Relaxed structures from a DFT study of Ru on Si's site at the Lomer edge dislocation in Si (Fd-3m)

They can include metastable forms and reference structures, such as a clean host or a free molecule. Learned potentials proposed many of the starting structures, and made any amorphous part.

The defect in the dipole's cell (RuSi559, charge -1, net moment 1 μB), relaxed in r2SCAN:
560
Lattice="19.118 -19.3038 -1.9265 19.1181 19.3038 1.9234 0 0 15.3992" pbc="T T T"
Si 19.192 -17.246 -0.002
Si 21.211 -15.865 -0.002
Si 17.382 -15.84 -0.002
Si 15.888 -11.676 -0.002
Si 19.623 -11.737 -0.002
Si 23.466 -11.731 -0.002
Si 12.117 -11.554 -0.003
Si 25.447 -10.368 -0.002
Si 14.042 -10.291 -0.002
Si 17.778 -10.315 -0.002
Si 21.548 -10.344 -0.002
Si 8.273 -6.469 0
Si 12.115 -6.468 -0.001
Si 15.83 -6.301 -0.002
Si 19.533 -6.189 -0.002
Si 23.399 -6.163 -0.001
Si 27.353 -6.037 -0.001
Si 31.277 -6.039 -0.001
Si 10.194 -5.234 0
Si 6.49 -5.019 0
Si 13.899 -5.018 -0.001
Si 17.584 -4.805 -0.004
Si 21.398 -4.801 -0.002
Si 25.293 -4.739 -0.001
Si 33.336 -4.738 -0.001
Si 29.318 -4.578 0.001
Si 9.007 -1.24 -0.001
Si 11.39 -1.239 0
Si 5.409 -0.762 0
Si 14.992 -0.755 -0.003
Si 1.535 -0.706 -0.001
Si 18.886 -0.67 -0.015
Si 22.742 -0.663 0.002
Si 35.895 -0.662 -0.003
Si 26.707 -0.589 0.022
Si 31.947 -0.539 -0.003
Si 18.845 -18.59 1.923
Si 17.573 -14.483 1.923
Si 21.39 -14.494 1.923
Si 19.526 -13.105 1.923
Si 23.393 -13.134 1.922
Si 15.819 -12.99 1.923
Si 10.189 -9.011 1.923
Si 14.047 -9.005 1.923
Si 17.781 -8.979 1.923
Si 21.55 -8.952 1.923
Si 25.448 -8.933 1.923
Si 29.313 -8.928 1.923
Si 8.257 -7.746 1.924
Si 12.121 -7.744 1.923
Si 15.892 -7.616 1.923
Si 19.626 -7.557 1.923
Si 23.469 -7.567 1.923
Si 27.377 -7.485 1.923
Si 10.197 -3.989 1.925
Si 6.585 -3.717 1.924
Si 13.811 -3.715 1.923
Si 17.403 -3.441 1.917
Si 21.222 -3.43 1.923
Si 25.173 -3.345 1.927
Si 33.461 -3.338 1.923
Si 29.324 -3.126 1.934
Si 8.508 -2.473 1.923
Si 11.886 -2.474 1.924
Si 4.986 -2.096 1.925
Si 15.408 -2.091 1.921
Si 19.214 -2.03 1.912
Si 23.067 -2.021 1.922
Si 35.566 -2.016 1.922
Si 27.089 -1.919 1.941
Si 31.565 -1.893 1.924
Si 7.939 1.898 1.924
Si 12.455 1.898 1.923
Si 3.935 2.024 1.924
Si 16.461 2.029 1.92
Si 20.321 2.064 1.918
Si 24.101 2.087 1.901
Si 34.512 2.104 1.921
Si 27.611 2.481 1.919
Si 30.991 2.482 1.92
Si 10.196 3.112 1.924
Si 6.042 3.344 1.924
Si 14.35 3.346 1.923
Si 18.3 3.446 1.915
Si 22.123 3.474 1.862
Si 25.686 3.722 1.916
Si 32.914 3.726 1.921
Si 29.301 3.995 1.92
Si 8.256 7.484 1.924
Si 12.131 7.484 1.924
Si 16.036 7.575 1.926
Si 19.875 7.566 1.92
Si 23.6 7.619 1.913
Si 27.369 7.745 1.918
Si 10.195 8.926 1.925
Si 14.057 8.937 1.926
Si 17.955 8.961 1.926
Si 21.718 8.988 1.923
Si 25.444 9.007 1.92
Si 29.301 9.012 1.921
Si 23.68 12.997 1.923
Si 16.11 13.14 1.925
Si 19.974 13.112 1.924
Si 18.111 14.501 1.924
Si 21.927 14.491 1.924
Si 19.194 -17.246 3.848
Si 21.212 -15.864 3.848
Si 17.384 -15.839 3.848
Si 15.888 -11.677 3.849
Si 19.624 -11.737 3.848
Si 23.466 -11.732 3.847
Si 12.121 -11.552 3.849
Si 25.448 -10.369 3.848
Si 14.045 -10.288 3.849
Si 17.778 -10.315 3.848
Si 21.548 -10.344 3.847
Si 8.272 -6.471 3.849
Si 12.115 -6.469 3.848
Si 15.83 -6.3 3.846
Si 19.531 -6.189 3.848
Si 23.397 -6.165 3.848
Si 27.353 -6.039 3.85
Si 10.193 -5.236 3.849
Si 6.49 -5.019 3.849
Si 13.898 -5.018 3.848
Si 17.584 -4.803 3.844
Si 21.396 -4.801 3.848
Si 25.293 -4.742 3.849
Si 33.335 -4.737 3.848
Si 9.006 -1.24 3.849
Si 11.389 -1.24 3.849
Si 5.41 -0.762 3.85
Si 14.985 -0.759 3.847
Si 1.537 -0.706 3.85
Si 18.86 -0.699 3.846
Si 22.727 -0.665 3.845
Si 35.898 -0.662 3.847
Si 26.667 -0.547 3.847
Si 31.955 -0.539 3.848
Si 7.546 0.547 3.849
Si 12.848 0.548 3.848
Si 3.602 0.67 3.849
Si 16.793 0.675 3.846
Si 20.668 0.724 3.843
Si 24.531 0.771 3.84
Si 34.09 0.77 3.847
Si 28.114 1.25 3.845
Si 30.496 1.25 3.847
Si 10.196 4.573 3.849
Si 6.168 4.742 3.849
Si 14.224 4.742 3.848
Si 18.119 4.809 3.845
Si 21.934 4.807 3.824
Si 25.598 5.022 3.843
Si 33.009 5.027 3.846
Si 29.304 5.241 3.846
Si 8.232 6.035 3.849
Si 12.159 6.035 3.849
Si 16.116 6.169 3.848
Si 19.985 6.196 3.842
Si 23.673 6.314 3.843
Si 27.381 6.473 3.845
Si 31.225 6.476 3.847
Si 21.721 10.323 3.848
Si 25.452 10.292 3.845
Si 19.877 11.745 3.849
Si 23.611 11.684 3.848
Si 22.116 15.847 3.848
Si 18.289 15.873 3.848
Si 20.307 17.254 3.848
Si 31.278 -6.041 3.851
Si 29.32 -4.583 3.854
Si 17.954 10.35 3.851
Si 14.058 10.37 3.851
Si 16.037 11.737 3.851
Si 12.133 11.819 3.851
Si 18.845 -18.59 5.773
Si 17.573 -14.483 5.773
Si 21.39 -14.494 5.773
Si 19.526 -13.105 5.773
Si 23.393 -13.135 5.772
Si 15.819 -12.99 5.774
Si 10.19 -9.011 5.775
Si 14.049 -9.002 5.774
Si 17.78 -8.979 5.773
Si 21.549 -8.953 5.772
Si 25.448 -8.934 5.772
Si 29.314 -8.93 5.772
Si 8.258 -7.746 5.775
Si 12.122 -7.744 5.774
Si 15.894 -7.613 5.774
Si 19.625 -7.557 5.773
Si 23.468 -7.568 5.773
Si 27.378 -7.488 5.772
Si 10.195 -3.989 5.773
Si 6.584 -3.718 5.774
Si 13.809 -3.716 5.774
Si 17.396 -3.451 5.773
Si 21.219 -3.431 5.773
Si 25.165 -3.341 5.772
Si 33.46 -3.338 5.772
Si 29.313 -3.113 5.773
Si 8.507 -2.473 5.774
Si 11.885 -2.475 5.774
Si 4.986 -2.096 5.774
Si 15.406 -2.092 5.773
Si 19.204 -2.043 5.773
Si 23.06 -2.015 5.773
Si 35.566 -2.016 5.772
Si 27.059 -1.893 5.773
Si 31.564 -1.892 5.772
Si 7.939 1.897 5.774
Si 12.455 1.897 5.774
Si 3.935 2.024 5.774
Si 16.459 2.026 5.773
Si 20.317 2.059 5.773
Si 24.104 2.096 5.774
Si 34.514 2.104 5.772
Si 27.616 2.482 5.772
Si 30.995 2.482 5.773
Si 10.196 3.112 5.774
Si 6.043 3.344 5.774
Si 14.35 3.345 5.774
Si 18.299 3.443 5.773
Si 22.122 3.468 5.773
Si 25.693 3.727 5.772
Si 32.916 3.727 5.772
Si 29.305 3.996 5.772
Si 8.257 7.483 5.774
Si 12.134 7.482 5.774
Si 16.042 7.569 5.774
Si 19.885 7.557 5.773
Si 23.607 7.621 5.772
Si 27.373 7.746 5.773
Si 10.196 8.924 5.774
Si 14.062 8.933 5.774
Si 17.96 8.955 5.774
Si 21.722 8.987 5.773
Si 25.45 9.01 5.773
Si 29.305 9.013 5.773
Si 23.681 12.997 5.772
Si 16.109 13.142 5.774
Si 19.974 13.113 5.773
Si 18.11 14.502 5.773
Si 21.927 14.491 5.773
Si 19.192 -17.246 7.698
Si 21.211 -15.865 7.698
Si 17.382 -15.84 7.698
Si 15.887 -11.676 7.699
Si 19.623 -11.737 7.698
Si 23.466 -11.732 7.697
Si 12.118 -11.554 7.701
Si 25.447 -10.369 7.697
Si 14.043 -10.289 7.699
Si 17.778 -10.315 7.698
Si 21.548 -10.344 7.697
Si 8.273 -6.469 7.699
Si 12.115 -6.468 7.699
Si 15.831 -6.299 7.701
Si 19.532 -6.189 7.698
Si 23.397 -6.164 7.697
Si 27.353 -6.039 7.695
Si 31.279 -6.042 7.693
Si 10.194 -5.234 7.699
Si 6.49 -5.019 7.699
Si 13.899 -5.018 7.699
Si 17.584 -4.802 7.702
Si 21.396 -4.801 7.698
Si 25.293 -4.742 7.695
Si 33.336 -4.738 7.696
Si 29.321 -4.583 7.691
Si 9.006 -1.241 7.699
Si 11.389 -1.241 7.699
Si 5.41 -0.763 7.699
Si 14.985 -0.759 7.699
Si 1.537 -0.706 7.699
Si 18.86 -0.699 7.701
Si 22.727 -0.665 7.7
Si 35.898 -0.662 7.697
Si 26.667 -0.547 7.699
Si 31.955 -0.54 7.697
Si 7.546 0.547 7.699
Si 12.847 0.548 7.699
Si 3.602 0.67 7.699
Si 16.792 0.675 7.701
Si 20.668 0.724 7.702
Si 24.53 0.772 7.707
Si 34.09 0.77 7.697
Si 28.114 1.249 7.698
Si 30.496 1.249 7.699
Si 10.196 4.573 7.699
Si 6.168 4.742 7.699
Si 14.224 4.742 7.699
Si 18.119 4.809 7.702
Si 21.934 4.807 7.722
Si 25.598 5.022 7.702
Si 33.009 5.027 7.698
Si 29.304 5.241 7.699
Si 8.232 6.035 7.699
Si 12.159 6.035 7.699
Si 16.116 6.169 7.7
Si 19.985 6.196 7.704
Si 23.673 6.314 7.702
Si 27.381 6.473 7.7
Si 31.225 6.476 7.698
Si 21.721 10.323 7.698
Si 25.452 10.293 7.7
Si 14.06 10.367 7.698
Si 17.954 10.351 7.696
Si 16.037 11.737 7.696
Si 19.877 11.745 7.697
Si 23.611 11.684 7.697
Si 12.136 11.814 7.698
Si 22.116 15.847 7.698
Si 18.289 15.872 7.698
Si 20.307 17.254 7.698
Si 18.842 -18.59 9.623
Si 17.57 -14.483 9.623
Si 21.389 -14.494 9.623
Si 19.524 -13.105 9.623
Si 23.392 -13.135 9.622
Si 15.817 -12.989 9.623
Si 10.19 -9.009 9.624
Si 14.048 -9.004 9.624
Si 17.781 -8.978 9.623
Si 21.55 -8.952 9.622
Si 25.448 -8.933 9.622
Si 29.313 -8.928 9.622
Si 8.258 -7.744 9.623
Si 12.122 -7.744 9.624
Si 15.893 -7.616 9.624
Si 19.627 -7.557 9.623
Si 23.469 -7.567 9.622
Si 27.377 -7.485 9.621
Si 10.196 -3.989 9.624
Si 6.585 -3.718 9.624
Si 13.811 -3.715 9.624
Si 17.403 -3.441 9.629
Si 21.222 -3.429 9.623
Si 25.173 -3.345 9.617
Si 33.461 -3.339 9.622
Si 29.324 -3.126 9.611
Si 8.508 -2.473 9.624
Si 11.886 -2.474 9.624
Si 4.986 -2.096 9.624
Si 15.409 -2.091 9.625
Si 19.214 -2.029 9.635
Si 23.067 -2.021 9.623
Si 35.566 -2.017 9.622
Si 27.088 -1.919 9.605
Si 31.566 -1.894 9.621
Si 7.939 1.897 9.624
Si 12.455 1.898 9.624
Si 3.934 2.024 9.624
Si 16.461 2.029 9.627
Si 20.321 2.064 9.628
Si 24.101 2.087 9.646
Si 34.512 2.104 9.622
Si 27.611 2.481 9.625
Si 30.991 2.482 9.625
Si 10.196 3.111 9.624
Si 6.042 3.344 9.624
Si 14.35 3.345 9.625
Si 18.3 3.446 9.632
Si 25.686 3.722 9.629
Si 32.914 3.726 9.623
Si 29.301 3.995 9.625
Si 8.256 7.483 9.624
Si 12.132 7.483 9.624
Si 16.036 7.574 9.622
Si 19.874 7.567 9.625
Si 23.6 7.619 9.631
Si 27.368 7.746 9.627
Si 10.195 8.925 9.624
Si 14.058 8.935 9.623
Si 17.954 8.962 9.62
Si 21.718 8.988 9.622
Si 25.444 9.008 9.626
Si 29.301 9.012 9.624
Si 23.68 12.997 9.622
Si 16.11 13.14 9.622
Si 19.974 13.112 9.623
Si 18.111 14.501 9.623
Si 21.927 14.491 9.623
Si 22.123 3.474 9.684
Si 19.189 -17.245 11.548
Si 21.208 -15.865 11.547
Si 17.377 -15.84 11.547
Si 15.888 -11.676 11.548
Si 19.623 -11.737 11.548
Si 23.466 -11.731 11.547
Si 12.118 -11.552 11.548
Si 25.447 -10.368 11.547
Si 14.044 -10.289 11.548
Si 17.779 -10.315 11.548
Si 21.548 -10.344 11.547
Si 8.272 -6.47 11.549
Si 12.115 -6.467 11.549
Si 15.83 -6.301 11.549
Si 19.534 -6.188 11.548
Si 23.399 -6.163 11.546
Si 27.353 -6.037 11.546
Si 31.277 -6.039 11.546
Si 10.193 -5.235 11.549
Si 6.49 -5.019 11.549
Si 13.899 -5.018 11.549
Si 17.584 -4.806 11.549
Si 21.398 -4.801 11.548
Si 25.293 -4.739 11.546
Si 33.336 -4.738 11.547
Si 29.318 -4.578 11.545
Si 9.007 -1.24 11.549
Si 11.39 -1.239 11.549
Si 5.409 -0.763 11.549
Si 14.992 -0.755 11.55
Si 1.535 -0.706 11.549
Si 22.742 -0.663 11.544
Si 35.895 -0.662 11.547
Si 26.706 -0.588 11.525
Si 31.947 -0.539 11.547
Si 7.545 0.547 11.549
Si 12.851 0.548 11.549
Si 3.6 0.67 11.549
Si 24.603 0.704 11.527
Si 34.085 0.769 11.546
Si 10.193 4.573 11.549
Si 6.167 4.742 11.549
Si 14.219 4.745 11.549
Si 25.572 5.026 11.55
Si 33.005 5.029 11.547
Si 8.23 6.035 11.549
Si 12.156 6.036 11.549
Si 16.109 6.174 11.545
Si 19.984 6.204 11.549
Si 31.217 6.473 11.549
Si 21.721 10.323 11.549
Si 25.454 10.297 11.547
Si 14.059 10.37 11.548
Si 17.953 10.351 11.547
Si 16.037 11.737 11.547
Si 19.877 11.745 11.547
Si 23.61 11.685 11.547
Si 12.133 11.818 11.548
Si 22.116 15.847 11.548
Si 18.289 15.872 11.548
Si 20.307 17.254 11.548
Si 18.886 -0.669 11.563
Si 16.8 0.681 11.555
Si 20.71 0.759 11.568
Si 28.105 1.247 11.552
Si 30.487 1.252 11.551
Si 18.111 4.827 11.55
Si 29.292 5.241 11.551
Si 23.634 6.298 11.556
Si 27.364 6.466 11.551
Si 21.898 4.774 11.684
Si 18.842 -18.59 13.473
Si 17.57 -14.483 13.472
Si 21.389 -14.494 13.472
Si 19.524 -13.105 13.472
Si 23.392 -13.134 13.472
Si 15.817 -12.989 13.473
Si 10.19 -9.01 13.473
Si 14.048 -9.004 13.473
Si 17.782 -8.979 13.473
Si 21.55 -8.952 13.472
Si 25.449 -8.933 13.472
Si 29.313 -8.928 13.472
Si 8.258 -7.744 13.475
Si 12.122 -7.744 13.473
Si 15.893 -7.616 13.473
Si 19.627 -7.557 13.472
Si 23.47 -7.566 13.472
Si 27.377 -7.484 13.472
Si 10.196 -3.989 13.474
Si 6.585 -3.718 13.474
Si 13.811 -3.715 13.473
Si 17.402 -3.444 13.472
Si 21.225 -3.428 13.473
Si 25.17 -3.342 13.472
Si 33.46 -3.339 13.472
Si 29.319 -3.122 13.472
Si 8.508 -2.473 13.473
Si 11.886 -2.474 13.474
Si 4.985 -2.096 13.474
Si 15.41 -2.092 13.473
Si 19.212 -2.036 13.473
Si 23.067 -2.014 13.472
Si 35.565 -2.017 13.472
Si 27.08 -1.911 13.472
Si 31.564 -1.894 13.472
Si 7.937 1.898 13.474
Si 12.452 1.899 13.474
Si 24.155 1.932 13.475
Si 3.932 2.024 13.474
Si 16.453 2.039 13.473
Si 34.503 2.105 13.471
Si 20.373 2.182 13.473
Si 27.56 2.485 13.472
Si 30.977 2.49 13.472
Si 10.193 3.111 13.474
Si 6.04 3.344 13.473
Si 14.345 3.347 13.474
Ru 22.266 3.355 13.471
Si 18.285 3.463 13.473
Si 25.603 3.724 13.472
Si 32.904 3.728 13.472
Si 29.27 3.988 13.472
Si 8.256 7.484 13.474
Si 12.131 7.484 13.474
Si 16.038 7.573 13.474
Si 19.871 7.568 13.473
Si 23.609 7.624 13.472
Si 27.368 7.747 13.472
Si 10.194 8.926 13.474
Si 14.059 8.935 13.474
Si 17.954 8.963 13.473
Si 21.719 8.986 13.472
Si 25.446 9.014 13.472
Si 29.301 9.012 13.472
Si 23.68 12.997 13.472
Si 16.11 13.139 13.473
Si 19.974 13.112 13.473
Si 18.111 14.501 13.473
Si 21.927 14.49 13.473
Si 21.9 4.771 15.26
Si 7.545 0.547 15.399
Si 12.851 0.548 15.398
Si 3.6 0.67 15.399
Si 16.8 0.681 15.391
Si 24.603 0.703 15.421
Si 20.709 0.759 15.377
Si 34.085 0.77 15.396
Si 28.105 1.247 15.391
Si 30.487 1.252 15.393
Si 10.193 4.573 15.398
Si 6.167 4.742 15.398
Si 14.219 4.745 15.398
Si 18.111 4.828 15.396
Si 25.572 5.026 15.394
Si 33.005 5.029 15.396
Si 29.292 5.241 15.393
Si 8.23 6.036 15.399
Si 12.156 6.036 15.398
Si 16.108 6.175 15.402
Si 19.985 6.202 15.395
Si 23.634 6.298 15.388
Si 27.364 6.466 15.394
Si 31.217 6.473 15.394
Si 21.721 10.323 15.396
Si 25.453 10.297 15.397
Si 14.058 10.37 15.399
Si 17.953 10.351 15.399
Si 16.037 11.738 15.4
Si 19.877 11.745 15.398
Si 23.61 11.685 15.398
Si 12.133 11.819 15.399
Si 22.116 15.847 15.398
Si 18.288 15.872 15.398
Si 20.306 17.253 15.398
